Calculated properties

Compound	Symmetry	System	Functional	Remark	Result
Ru(0001) with no preadsorbed species	-	band of the wag of CH2 bonded to three Ru (one mode per cell) at the reacting site after the step Me* → CH2* + H* (earlier: Me is adsorbed alone), simulation cell of 1.0 nm²	PBEsol	not checked against measurements; the product may have lower forms	IR intensity per cell with the field normal to the surface 0.0 km/mol
MoCl4* + Si* → MoCl3* + SiCl* step on Mo/Si-terminated MoSi2(110) (tetragonal phase)	-	-	rev-vdW-DF2	this method missed its lab check	barrier height from the separately adsorbed reactants 1.18 eV
oxygen vacancy near the a-Al2O3/β-Ga2O3(-201) interface	-	3.1 Å into the amorphous Al2O3 from interface 1, total charge +2, reaction: H in the O vacancy + H on a nearby anion → the vacancy + H2	HISS + transition-state theory with a kT/h prefactor	one path at one site in one model; not checked against measurements	common logarithm of the zero-point-corrected back-reaction rate in s⁻¹ at 125 °C 10.2; common logarithm of the zero-point-corrected back-reaction rate in s⁻¹ at 400 °C 11.5
(Mg, Ta) co-doped monoclinic HfO2 (P21/c) with 3.12% Mg and 6.25% Ta on the cation sites	-	relaxed lattice parameters and positions (zero stress), one Hf29Ta2MgO64 SQS, no configurational averaging	PBEsol	not checked against measurements	mean optical dielectric constant 4.99
reaction Rh(CH2CHCHCH2)(Cp)* → Rh(CH2CHCHCH2)* + (Cp)* on Rh(211) precovered with 1.7 (Cp) per nm²	-	A = 1.78 nm²	rev-vdW-DF2	the layer rearranges into a higher form than its reference, and a lower one may exist; the search may have missed a lower arrangement of the layer	d(Rh–C) at the transition state for the bond being cleaved 2.57 Å; absolute value of the transition-state imaginary frequency, frozen slab 50 cm⁻¹; q_ads(TS), net Bader charge -0.40 e; zero-point vibrational energy correction to the forward reaction barrier -0.02 eV
α-cristobalite SiO2(101) slab bearing 4.9 single silanols (≡Si-OH) per square nanometer of surface	-	band of the bend of CH bonded to two C and Hf (the 2nd highest in wavenumber of 6 such; one mode per cell) at the reacting site before the step O-Hf(C5H5)(NMe2)(OH)* + H2O → O-Hf(C5H5)(OH)2* + HNMe2 (earlier: HfCp(NMe2)3 binds at O-H and loses NMe2 as HNMe2, then H2O replaces the grafted group's NMe2 with OH, releasing HNMe2), simulation cell of 1.6 nm²	rev-vdW-DF2	such values missed their lab check in r2SCAN+rVV10	ω_harm 1242 cm⁻¹
amorphous Ga-Zn oxide (Ga:Zn = 1:2)	-	O atom (neighbours Zn at 1.89 Å (which has 2 O), Zn at 1.92 Å (4 O), Zn at 1.95 Å (4 O); 2.8 Å from the defect) at an O vacancy (charge 0; the missing O was bonded to 4 Zn; nearest metals Zn at 1.4 Å, Zn at 1.4 Å, Zn at 1.7 Å, Zn at 3.1 Å and Zn at 3.4 Å), 1 eV broadening, energy scale calibrated to ZnO's measured peak	r2SCAN with half a core hole	not checked against measurements; a learned potential made the glass	maximum cross-section σ_max of the 1st of 3 O K-edge absorption peaks 0.84 Mb; O K-edge absorption cross section at the 2nd of 3 peaks 1.18 Mb; oxygen K-edge X-ray absorption cross section at peak 3 of 3 0.65 Mb
amorphous-phase Ga2O3	-	O atom (bonded to 3 Ga; 3.57 Å from the defect) at an O vacancy (charge +2; the missing O was bonded to 3 Ga; nearest metals Ga at 1.9 Å, Ga at 2.2 Å, Ga at 2.9 Å, Ga at 3.0 Å and Ga at 3.2 Å)	r2SCAN	not checked against measurements; a learned potential made the glass; includes a lasting rearrangement of the glass; without the cell's charged background, about 0.2 eV higher per unit of positive charge; with the core hole its sign may differ	initial-state O 1s core-level shift (CLS) from the mean O binding energy in the defect-free film -0.26 eV; O 1s binding energy shift in the initial-state approximation, relative to the same atom without the defect -0.02 eV
shorted FeCAP made of (001)-oriented Pca21 Hf0.5Zr0.5O2 and (100)-oriented, oxygen-terminated RuO2 electrodes	-	8 cation planes thick, ordered alloy, rutile RuO2 strained to fit the film, abrupt single-domain model, polarization counted from cubic fluorite, with 1/2 O removed and 1/2 F added for each outermost cation at its top interface, at the top electrode	RPBE on r2SCAN+rVV10 geometries	the same calculation in r2SCAN+rVV10 missed its lab check; an electrode reconstructed; sensitive to spin; includes any change in the interface's bonding	ΔΦB for electrons (P away from electrode − P toward electrode) 0.85 eV
hydroxylated α-Al2O3(0001) surface bearing 15.3 bridging OH per nm²	-	reaction O-H* + WCl6 → O-WCl5* + HCl (first ligand exchange), simulation cell of area 1.37 nm²	r2SCAN+rVV10	-	slab HOMO energy vs. vacuum before reaction -5.57 eV; vacuum-referenced LUMO level of the slab prior to the reaction -0.60 eV
alpha-quartz germanium dioxide	-	H_i defect, total magnetic moment 1 μB for q = 0 and 0 μB for q = -1	DD-r2SCAN	one charge is never the lowest (negative U); such values missed their lab check	structural relaxation energy of the q = 0 state from the atomic positions of the q = -1 state 2.98 eV; structural relaxation energy of the q = -1 state from the atomic positions of the q = 0 state 2.00 eV
wurtzite GaN	P63mc	B on Ga's site next to interstitial F, charge 0, C1 but nearly Cs symmetry, local vibrational mode: the 3rd highest of 7	RPBE at r2SCAN's lattice	may lie within the host's longitudinal optical band	harmonic vibrational wavenumber 787 cm⁻¹
amorphous oxide of In and Zn in the atomic ratio 5:1	-	O atom (bonded to 4 In; 3.65 Å from the defect) at interstitial H (charge +1; as a hydroxyl; nearest metals Zn at 2.5 Å, In at 2.6 Å, In at 2.6 Å, In at 3.0 Å and Zn at 3.2 Å)	r2SCAN	not checked against measurements; a learned potential made the glass; without the cell's charged background, about 0.2 eV higher per unit of positive charge; with the core hole its sign may differ	initial-state O 1s core-level shift (CLS) from the mean O binding energy in the defect-free film 0.16 eV; O 1s binding energy shift in the initial-state approximation, relative to the same atom without the defect 0.06 eV
protonolysis reaction AlCl3 + CH3C(O)OH → Al(CH3C(O)O)Cl2 + HCl in the gas phase	-	-	transition-state theory with Eckart tunneling on ωB97M-V//ωB97X-D3(BJ)	this method missed its lab check on rates; overstated, as the saddle lies below the reactants	log10 P_rxn (per collision, T = 100 °C, high-pressure limit) -0.2; log10 P_rxn (per collision, T = 200 °C, high-pressure limit) -1.0; log10 P_rxn (per collision, T = 300 °C, high-pressure limit) -1.6; log10 P_rxn (per collision, T = 400 °C, high-pressure limit) -2.0
CH2OH on (111)-oriented iridium with a preadsorbed MeCp density of 1.9 × 10¹⁴ cm⁻²	-	A = 1.61 nm²	r2SCAN+rVV10//rev-vdW-DF2	the same calculation in rev-vdW-DF2 missed its lab check on clean surfaces; the clean surface's cell may differ in width	change in E_ads with respect to the pristine surface (positive = less strongly bound) 0.25 eV
the aqueous reaction HF + Ti(OH)3(OTiF2(OH)) → TiF3(OH) + Ti(OH)4	-	undissociated molecules at 1 mol/L in pure water, no explicit solvent	r2SCAN-D4/SMD//B3LYP-D4	checked against only a few measurements; the continuum hydrates HF too weakly	G(products) − G(reactants) at 25 °C -23.1 kJ/mol
H-covered InN(000-1)	-	reaction In(CH3)3(g) + H* → In(CH3)2* + CH4(g) (exchange with a surface group; the molecule's C atom bonds to the surface group's H atom, and the rest of the molecule stays on the surface) at a surface N atom, H on three top atoms in four, 1.30 nm² cell	r2SCAN+rVV10	-	net charge of the reacting N atom from Bader analysis of the transition state -1.48 e; net charge of the reacting H atom from Bader analysis of the transition state 0.35 e; net charge of the reacting In atom from Bader analysis of the transition state 1.35 e; net charge of the reacting C atom from Bader analysis of the transition state -0.37 e
cubic copper (Cu)	Fm-3m, no. 225	brittle cleavage on a (100) plane containing an interstitial oxygen layer, 3.92 O atoms/nm² (1 per 4 primitive surface cells), charge-neutral supercell, cleaved between atomic layers 1.79 Å apart	r2SCAN	-	decohesion energy without relaxation at a separation of 0.25 Å beyond the equilibrium interplanar spacing 0.211 J/m2; decohesion energy without relaxation at a separation of 0.45 Å beyond the equilibrium interplanar spacing 0.531 J/m2; decohesion energy without relaxation at a separation of 0.5 Å beyond the equilibrium interplanar spacing 0.616 J/m2; decohesion energy without relaxation at a separation of 0.65 Å beyond the equilibrium interplanar spacing 0.869 J/m2; decohesion energy without relaxation at a separation of 0.9 Å beyond the equilibrium interplanar spacing 1.252 J/m2; decohesion energy without relaxation at a separation of 1.4 Å beyond the equilibrium interplanar spacing 1.800 J/m2
Zn/Zr co-doped rocksalt Al0.75Sc0.25N with 4.17% Zn and 4.17% Zr on the cation sites	-	relaxed lattice parameters and positions (zero stress), one Al32Sc12Zr2Zn2N48 SQS, no configurational averaging	r2SCAN+rVV10	this method missed its lab check	energy relative to the wurtzite-type (B4) structure 153.8 meV per formula unit
gaseous Ta(OH)2	-	name: dihydroxotantalum	binary-encounter-Bethe (BEB) theory on G0W0 levels//ωB97X-D3(BJ)	not checked against measurements; a ground state's spin is unsure	total ionization cross section at an incident electron energy of 50 eV 10.2 Å²; total ionization cross section at an incident electron energy of 70 eV 10.5 Å²; total ionization cross section at an incident electron energy of 100 eV 10.1 Å²; total ionization cross section at an incident electron energy of 200 eV 8.04 Å²; total ionization cross section at an incident electron energy of 500 eV 4.78 Å²; total ionization cross section at an incident electron energy of 1000 eV 2.92 Å²
cubic trinickel silicide (Ni3Si)	Pm-3m, no. 221	Os impurity, chemical-potential range limited by precipitation of the pure elements or by vacancies forming spontaneously, without other compounds as competing phases	optB86b-vdW on r2SCAN geometries	not checked against measurements; this route is in doubt	Q_int (equilibrium, Ni-rich, from the most stable site) 4.34 eV; Q_int (equilibrium, Si-rich, from the most stable site) 4.88 eV
zircon (ZrSiO4)	-	nearest-neighbor La_Zr–H_i pair, charge -1, spin 1/2, about C1 symmetry, nucleus: Zr with 8 O at 2.15 to 2.36 Å, with the most spin	r2SCAN on HSE06 geometries	hardly checked against measurements for such a metal; this charge is never the stable one; much of the isotropic part may be the PAW potential's error; the isotropic part is numerically unsure by about 3 MHz; the orbital term is left out, and may be large; the isotropic part lacks core polarization; in a test radical the isotropic part was over 25% off the all-electron value	isotropic component of the ⁹¹Zr hyperfine tensor 169 MHz
[Au(NO3)(H2O)3]²⁺(aq) ⇌ [Au(NO3)(OH)(H2O)2]⁺(aq) + H⁺(aq)	-	ligand, in any protonation state: nitrate	PBE0-D3(BJ)/SMD//B3LYP-D4 with no outer waters and a literature proton hydration energy	the same calculation in ωB97M-V/SMD missed its lab check; the method's mean absolute error on like measurements is 4.1 log units	pK_a at 25 °C -14.0
amorphous In-Ga-Zn oxide (In:Ga:Zn = 2:3:1)	-	O atom (bonded to 3 In and 1 Zn; 3.32 Å from the defect) at an O vacancy holding one H (charge +1; as H on metal; the missing O was bonded to 3 In; nearest metals In at 2.0 Å, In at 2.1 Å, In at 2.4 Å, Ga at 3.1 Å and Zn at 3.3 Å)	LAK on r2SCAN geometries	such values missed their lab check; a learned potential made the glass	¹⁷O quadrupole coupling constant (C_Q) -2.09 MHz